| crystal | symmetry | system | theory | result |
|---|---|---|---|---|
| Ta2NbAl9 | #69 | +1.6% strain applied along the [001] axis | PBEsol | computed band gap 0.0 eV |
| Mg5ZnO6 | P31m | +2.25% shear strain between [11-20] and [0001] | PBE | mean electron mass 0.33 m_e |
| Mg3Zn5S8 | Pm | +2% biaxial strain in the (100) plane, other dimensions held | HSE06@PBE | computed band gap 3.3 eV |
| hcp aluminum | - | - | PBEsol | density of states within about 0.2 eV of the Fermi level 0.409 states/eV per atom; mean Fermi velocity 15.09 10⁵ m/s |